Ca3LaTi4O12 (No. 6), point defect N_O (site 4 of 8), 1 in 24 by LDA -> density of states N(E) averaged over approximately EF ± 0.4 eV 0.158 states/eV per atom
Hf4PtSe6Te4 (No. 156), neutral point defect Pt_Se (site 4 of 6), 45-atom cell by rVV10 -> density of states N(E) averaged over approximately EF ± 0.4 eV 0.220 states/eV per atom
Sc2Zr3C4 (C2/m), Ta substituting for Zr (6-fold site), 1 in 9 by HISS -> density of states N(E) averaged over approximately EF ± 0.4 eV 0.211 states/eV per atom
Ti2Rh5Si (No. 55), neutral point defect Rh_Si, 32-atom cell by OFR2 -> density of states N(E) averaged over approximately EF ± 0.4 eV 0.553 states/eV per atom
Sr2Rh4PdSb3 (P-4m2) by HSE06 -> density of states N(E) averaged over approximately EF ± 0.4 eV 0.565 states/eV per atom
Ba3In3Ga2 (No. 194), neutral point defect V_Ba (18-fold site), 32-atom cell by PBEsol -> density of states N(E) averaged over approximately EF ± 0.4 eV 0.580 states/eV per atom
Y5Sb3 (No. 193) by SOGGA11 -> density of states N(E) averaged over approximately EF ± 0.4 eV 0.827 states/eV per atom
Mo10Si5P (No. 5), neutral point defect Mo_Si (next to 10 Mo), 32-atom cell by r²SCAN -> density of states N(E) averaged over approximately EF ± 0.4 eV 0.644 states/eV per atom
Zr4SnC2Se (No. 187), neutral point defect V_Zr (site 2 of 2), 32-atom cell by optB86b-vdW (remark: doubtful) -> density of states N(E) averaged over approximately EF ± 0.4 eV 0.296 states/eV per atom
BaPt4In (No. 216), point defect Cs_Ba, 1 in 4 by r²SCAN -> density of states N(E) averaged over approximately EF ± 0.4 eV 0.395 states/eV per atom
Hf2ZrNbN4 (No. 123), neutral point defect V_N (next to 4 Hf and 2 Zr), 32-atom cell by PBEsol -> density of states N(E) averaged over approximately EF ± 0.4 eV 0.377 states/eV per atom
L12 Fe3Pt, point defect W_Pt, 1 in 8 by PBEsol+SOC -> density of states N(E) averaged over approximately EF ± 0.4 eV 1.261 states/eV per atom, total magnetic moment per cell 58.69 μB, maximum local spin moment 2.480 μB, largest orbital moment magnitude on any atom 0.081 μB
Hf2TaRu (No. 123) by HSE12s -> density of states N(E) averaged over approximately EF ± 0.4 eV 0.711 states/eV per atom
L12 Pt3In by HSE06 -> density of states N(E) averaged over approximately EF ± 0.4 eV 0.576 states/eV per atom
uranium dibismuthide (No. 129), point defect Mg_Bi (5-fold site), 12.5% Mg by LDA (remark: not the ground state) -> density of states N(E) averaged over approximately EF ± 0.4 eV 2.558 states/eV per atom, spin polarization around the Fermi energy 77.16 %, total magnetic moment per cell 9.568 μB, maximum local spin moment 2.240 μB
Fe2Co3Pt2Ni (No. 5) by EV93 -> density of states N(E) averaged over approximately EF ± 0.4 eV 0.882 states/eV per atom, spin polarization around the Fermi energy -57.01 %, maximum local spin moment 2.893 μB
Ca2CoC2N2 (No. 72), point defect Al_Co, 1 in 4 by HSE06 -> density of states N(E) averaged over approximately EF ± 0.4 eV 0.170 states/eV per atom
BaPd4SnP2 (No. 123), neutral point defect Pd_Sn, 32-atom cell by r²SCAN -> density of states N(E) averaged over approximately EF ± 0.4 eV 0.560 states/eV per atom
Y4AsP2 (No. 11), point defect Ta_Y (next to 4 P), 1 in 16 by rev-vdW-DF2 -> density of states N(E) averaged over approximately EF ± 0.4 eV 0.629 states/eV per atom
VPt3SSe7 (Pm) by LDA -> density of states N(E) averaged over approximately EF ± 0.4 eV 0.367 states/eV per atom, spin polarization around the Fermi energy 46.12 %, maximum local spin moment 1.569 μB
Gd3Pd3CdSn2 (No. 38) by r²SCAN -> density of states N(E) averaged over approximately EF ± 0.4 eV 0.535 states/eV per atom, spin polarization around the Fermi energy -3.36 %, maximum local spin moment 6.873 μB
BaMg6Ga4 (P-6m2), neutral Mg vacancy (12-fold site), 33-atom cell by PBEsol -> density of states N(E) averaged over approximately EF ± 0.4 eV 0.340 states/eV per atom
WVO4 (Pmn21) by r²SCAN -> density of states N(E) averaged over approximately EF ± 0.4 eV 0.310 states/eV per atom, spin polarization around the Fermi energy 45.31 %, maximum local spin moment 1.467 μB
Pd8Cu3 (No. 12) by PBEsol -> density of states N(E) averaged over approximately EF ± 0.4 eV 1.242 states/eV per atom, Voigt–Reuss–Hill shear modulus 55.69 GPa, VRH Young's modulus 152.5 GPa, VRH Poisson's ratio 0.369, polycrystalline longitudinal elastic wave velocity vl 4.847 km s⁻¹, vt (polycrystal) 2.209 km s⁻¹